Computed values

Compound  System  Functional  Surface energy [J/m2]
wurtzite-derived Mg2SbN3  (010) facet  r2SCAN  1.5